{"compound": "second intermediate in the aqueous cleavage of the Si-Si bond of SiHF-Si on an edge of a ten-atom cage cut from silicon and capped with H, as on a (100) face (a cluster model of silicon) by F⁻", "system": "3 further explicit waters, etchant at 1 mol/L, associative path; at this point: with the bond broken and a new group on the center", "method": "B3LYP-D4/C-PCM", "Si–Si distance to the leaving group [Å]": 3.657}
{"compound": "third transition state in the aqueous cleavage of the Si-Si bond of SiH2(SiH3)-SiH3 (a cluster model of silicon) by NH2O⁻", "system": "3 further explicit waters, etchant at 1 mol/L, associative path; at this point: H transfer", "method": "B3LYP-D4/C-PCM", "Si–Si distance to the leaving group [Å]": 4.447, "magnitude of the unstable-mode frequency [1/cm]": 1339}
{"compound": "the second transition state in the aqueous cleavage of the Si-Si bond of SiH2(OH)-SiF3 (a cluster model of silicon) by water", "system": "3 further explicit waters, in pure water, associative path; at this point: H transfer", "method": "B3LYP-D4/C-PCM", "Si–Si distance to the leaving group [Å]": 2.531, "magnitude of the unstable-mode frequency [1/cm]": 438}
{"compound": "first transition state in the aqueous cleavage of the Si-Si bond of SiH(NH2)2-SiH3 (a cluster model of silicon-rich nitride) by HF2⁻", "system": "3 further explicit waters, etchant at 1 mol/L, associative path; at this point: Si-F forms", "method": "B3LYP-D4/C-PCM", "Si–Si distance to the leaving group [Å]": 2.333, "magnitude of the unstable-mode frequency [1/cm]": 61, "r(Si–F, forming) [Å]": 2.496, "angle between the incoming and leaving groups at the reaction center [degrees]": 71}
{"compound": "the gas-phase silylation SiH2Cl2 + SiH4 → SiH3SiH2Cl + HCl", "method": "ωB97X-D3(BJ)", "Si-Si distance (new bond in the first product) [Å]": 2.33, "Si-Si Mayer bond order (new bond in the first product)": 0.94, "reaction-centre Si charge in the first product by Hirshfeld partitioning [e]": 0.25, "r(H–Cl) for the bond formed in the second product [Å]": 1.28, "Mayer bond order (MBO) of the newly formed H–Cl bond in the second product": 0.99}
{"compound": "gas-phase oxidative addition Pt(acac)2 + Si2H6 → Pt(SiH3)2(acac)2", "system": "acac: acetylacetonate", "method": "ωB97X-D3(BJ)", "product-state d_Si–Si of the scissile bond after cleavage [Å]": 3.08, "Mayer bond order between the formerly bonded Si atoms in the product": 0.15, "new Pt–Si bond length in the product [Å]": 2.30, "Mayer bond order (MBO) of the newly formed Pt–Si bond in the product": 0.95, "Hirshfeld charge on Pt in the product [e]": 0.43}
{"compound": "second transition state in the aqueous cleavage of the Si-Si bond of SiH2(OH)-SiH2OH (a cluster model of silicon) by HF", "system": "3 further explicit waters, etchant at 1 mol/L, associative path; at this point: Si-Si breaks", "method": "B3LYP-D4/C-PCM", "Si–Si distance to the leaving group [Å]": 3.412, "magnitude of the unstable-mode frequency [1/cm]": 72}
{"compound": "second transition state in the aqueous cleavage of the Si-Si bond of Si(OH)2F-SiH3 (a cluster model of silicon) by OH⁻", "system": "3 further explicit waters, etchant at 1 mol/L, associative path; at this point: Si-Si breaks", "method": "B3LYP-D4/C-PCM", "Si–Si distance to the leaving group [Å]": 3.093, "magnitude of the unstable-mode frequency [1/cm]": 129}
{"compound": "the third transition state in the aqueous cleavage of the Si-Si bond of SiH2(OH)-Si(SiH3)3 (a cluster model of silicon) by HF", "system": "3 further explicit waters, etchant at 1 mol/L, associative path; at this point: H transfer", "method": "B3LYP-D4/C-PCM", "Si–Si distance to the leaving group [Å]": 4.773, "magnitude of the unstable-mode frequency [1/cm]": 346}
{"compound": "the first transition state in the aqueous cleavage of the Si-Si bond of Si(OH)3-SiH2BH3⁻ (a cluster model of boron-doped silicon) by HF", "system": "3 further explicit waters, etchant at 1 mol/L, associative path; at this point: Si-F forms", "method": "B3LYP-D4/C-PCM", "Si–Si distance to the leaving group [Å]": 2.338, "magnitude of the unstable-mode frequency [1/cm]": 163, "r(Si–F, forming) [Å]": 2.378, "angle between the incoming and leaving groups at the reaction center [degrees]": 85}
{"compound": "intermediate in the aqueous oxidation of the Si-Si bond of SiH(SiH3)(OH)-SiH3 (a cluster model of silicon) by peracetic acid", "system": "3 further explicit waters, etchant at 1 mol/L, multistep oxidation; at this point: adduct", "method": "B3LYP-D4/C-PCM", "Si–Si distance to the leaving group [Å]": 2.370}
{"compound": "first transition state in the aqueous cleavage of the Si-Si bond of Si(OH)3-SiH3 (a cluster model of silicon) by OH⁻", "system": "6 further explicit waters, etchant at 1 mol/L, associative path; at this point: Si-O forms and H transfer", "method": "B3LYP-D4/C-PCM", "Si–Si distance to the leaving group [Å]": 2.333, "magnitude of the unstable-mode frequency [1/cm]": 172, "r(Si–O, forming) [Å]": 2.386, "angle between the incoming and leaving groups at the reaction center [degrees]": 79}
{"compound": "second intermediate in the aqueous cleavage of the Si-Si bond of Si(OH)F2-SiH3 (a cluster model of silicon) by HF", "system": "3 further explicit waters, etchant at 1 mol/L, associative path; at this point: with the bond broken and a new group on the center", "method": "B3LYP-D4/C-PCM", "Si–Si distance to the leaving group [Å]": 4.110}
{"compound": "intermediate in the aqueous oxidation of the Si-Si bond of Si(OH)F2-SiH3 (a cluster model of silicon) by peracetic acid", "system": "3 further explicit waters, etchant at 1 mol/L, multistep oxidation; at this point: adduct", "method": "B3LYP-D4/C-PCM", "Si–Si distance to the leaving group [Å]": 2.362}
{"compound": "first intermediate in the aqueous cleavage of the Si-Si bond of Si(OH)3-SiH2OH (a cluster model of silicon) by HF", "system": "3 further explicit waters, etchant at 1 mol/L, associative path; at this point: adduct", "method": "B3LYP-D4/C-PCM", "Si–Si distance to the leaving group [Å]": 2.344, "length of the new Si-F bond [Å]": 1.783, "angle of the new bond relative to the bond to the leaving group [degrees]": 83}
{"compound": "the intermediate in the aqueous oxidation of the Si-Si bond of Si(OH)F2-SiH3 (a cluster model of silicon) by H2O2", "system": "3 further explicit waters, etchant at 1 mol/L, multistep oxidation; at this point: adduct", "method": "B3LYP-D4/C-PCM", "Si–Si distance to the leaving group [Å]": 2.361}
{"compound": "first transition state in the aqueous cleavage of the Si-Si bond of SiH2(OH)-SiH3 (a cluster model of silicon) by water", "system": "3 further explicit waters, in pure water, direct path with no adduct; at this point: Si-O forms, Si-Si breaks and H transfer", "method": "B3LYP-D4/C-PCM", "Si–Si distance to the leaving group [Å]": 3.166, "magnitude of the unstable-mode frequency [1/cm]": 109, "r(Si–O, forming) [Å]": 1.705, "angle between the incoming and leaving groups at the reaction center [degrees]": 177}
{"compound": "first transition state in the aqueous oxidation of the Si-Si bond of SiH2(SiH3)-SiH3 (a cluster model of silicon) by H2O2 with NH3", "system": "3 further explicit waters, etchant at 1 mol/L, its parts already together, multistep oxidation; at this point: Si-O forms and H transfer", "method": "B3LYP-D4/C-PCM", "Si–Si distance to the leaving group [Å]": 2.343, "magnitude of the unstable-mode frequency [1/cm]": 85, "r(Si–O, forming) [Å]": 2.305, "angle between the incoming and leaving groups at the reaction center [degrees]": 85}
{"compound": "second transition state in the aqueous cleavage of the Si-Si bond of SiF3-SiH3 (a cluster model of silicon) by HF", "system": "3 further explicit waters, etchant at 1 mol/L, associative path; at this point: Si-O forms, Si-Si breaks and H transfer", "method": "B3LYP-D4/C-PCM", "Si–Si distance to the leaving group [Å]": 3.295, "magnitude of the unstable-mode frequency [1/cm]": 162}
{"compound": "the intermediate in the aqueous cleavage of the Si-Si bond of SiH(SiH3)2-SiH3 (a cluster model of silicon) by HF2⁻", "system": "3 further explicit waters, etchant at 1 mol/L, associative path; at this point: adduct", "method": "B3LYP-D4/C-PCM", "Si–Si distance to the leaving group [Å]": 2.471, "length of the new Si-F bond [Å]": 1.938, "angle of the new bond relative to the bond to the leaving group [degrees]": 175}
{"compound": "second intermediate in the aqueous cleavage of the Si-Si bond of SiH(OSiH3)(SiH3)-SiH3 (a cluster model of silicon's native oxide) by OH⁻", "system": "3 further explicit waters, etchant at 1 mol/L, associative path; at this point: with the bond broken and a new group on the center", "method": "B3LYP-D4/C-PCM", "Si–Si distance to the leaving group [Å]": 4.051}
{"compound": "intermediate in the aqueous oxidation of the Si-Si bond of Si(SiH3)2(OH)-SiH3 (a cluster model of silicon) by H2O2", "system": "2 further explicit waters, etchant at 1 mol/L, multistep oxidation; at this point: adduct", "method": "B3LYP-D4/C-PCM", "Si–Si distance to the leaving group [Å]": 2.368}
{"compound": "third transition state in the aqueous cleavage of the Si-Si bond of Si(SiH3)2(OH)-SiH3 (a cluster model of silicon) by OH⁻", "system": "1 further explicit water, etchant at 1 mol/L, associative path; at this point: H transfer", "method": "B3LYP-D4/C-PCM", "Si–Si distance to the leaving group [Å]": 3.947, "magnitude of the unstable-mode frequency [1/cm]": 1202}
{"compound": "first transition state in the aqueous oxidation of the Si-Si bond of SiH2(OH)-SiH2OH (a cluster model of silicon) by H2O2", "system": "3 further explicit waters, etchant at 1 mol/L, multistep oxidation; at this point: Si-O forms and 3 H transfers", "method": "B3LYP-D4/C-PCM", "Si–Si distance to the leaving group [Å]": 2.362, "magnitude of the unstable-mode frequency [1/cm]": 500, "r(Si–O, forming) [Å]": 1.882, "angle between the incoming and leaving groups at the reaction center [degrees]": 92}
{"compound": "gaseous Si(SiCl3)Cl2⁺", "system": "singlet, cation of: dichloro(trichlorosilyl)silicon", "method": "ωB97X-D3(BJ)", "interatomic distance d(Si-Si) [Å]": 2.357, "silicon–chlorine distance (centre to ligand) [Å]": 1.963, "Cl-Si-Cl angle (at the central atom) [degrees]": 116, "smallest Cl-Si-Si angle (at the central atom) [degrees]": 121, "largest Cl-Si-Si angle (at the central atom) [degrees]": 123}
{"compound": "second transition state in the aqueous cleavage of the Si-Si bond of Si(SiH3)2(OH)-SiH3 (a cluster model of silicon) by HF with H3O⁺", "system": "3 further explicit waters, etchant at 1 mol/L, its parts already together, associative path; at this point: Si-Si breaks and 2 H transfers", "method": "B3LYP-D4/C-PCM", "Si–Si distance to the leaving group [Å]": 3.696, "magnitude of the unstable-mode frequency [1/cm]": 48}
{"compound": "first transition state in the aqueous cleavage of the Si-Si bond of Si(OSiH3)(SiH3)2-SiH3 (a cluster model of silicon under its native oxide) by OH⁻", "system": "3 further explicit waters, etchant at 1 mol/L, associative path; at this point: Si-O forms and H transfer", "method": "B3LYP-D4/C-PCM", "Si–Si distance to the leaving group [Å]": 2.346, "magnitude of the unstable-mode frequency [1/cm]": 430, "r(Si–O, forming) [Å]": 2.682, "angle between the incoming and leaving groups at the reaction center [degrees]": 73}
{"compound": "transition state in the aqueous oxidation of the Si-Si bond of SiH(GeH3)(SiH3)-SiH3 (a cluster model of SiGe) by peracetic acid", "system": "3 further explicit waters, etchant at 1 mol/L, one-step oxidation; at this point: 2 Si-O bonds form, Si-Si breaks, O-O breaks and 4 H transfers", "method": "B3LYP-D4/C-PCM", "Si–Si distance to the leaving group [Å]": 2.434, "magnitude of the unstable-mode frequency [1/cm]": 492, "r(Si–O, forming) [Å]": 2.629, "angle between the incoming and leaving groups at the reaction center [degrees]": 42}
{"compound": "aqueous Si(OSiH3)(SiH3)(OH)-SiH3", "system": "before any attack on the bond shown by the dash", "method": "B3LYP-D4/C-PCM", "Si–Si distance to the leaving group [Å]": 2.353}
{"compound": "second transition state in the aqueous cleavage of the Si-Si bond of SiH(OSiH3)2-SiH3 (a cluster model of silicon's native oxide) by HF", "system": "3 further explicit waters, etchant at 1 mol/L, associative path; at this point: Si-Si breaks", "method": "B3LYP-D4/C-PCM", "Si–Si distance to the leaving group [Å]": 2.860, "magnitude of the unstable-mode frequency [1/cm]": 72}
{"compound": "first transition state in the aqueous oxidation of the Si-Si bond of SiH2(OH)-Si(GeH3)3 (a cluster model of SiGe) by peracetic acid", "system": "3 further explicit waters, etchant at 1 mol/L, multistep oxidation; at this point: Si-O forms and 2 H transfers", "method": "B3LYP-D4/C-PCM", "Si–Si distance to the leaving group [Å]": 2.381, "magnitude of the unstable-mode frequency [1/cm]": 536, "r(Si–O, forming) [Å]": 1.965, "angle between the incoming and leaving groups at the reaction center [degrees]": 92}
{"compound": "gaseous Si(SiH3)Cl2⁺", "system": "singlet, cation of: dichloro(silyl)silicon", "method": "ωB97X-D3(BJ)", "interatomic distance d(Si-Si) [Å]": 2.359, "silicon–chlorine distance (centre to ligand) [Å]": 1.966, "Cl-Si-Cl angle (at the central atom) [degrees]": 115, "smallest Cl-Si-Si angle (at the central atom) [degrees]": 122, "largest Cl-Si-Si angle (at the central atom) [degrees]": 123}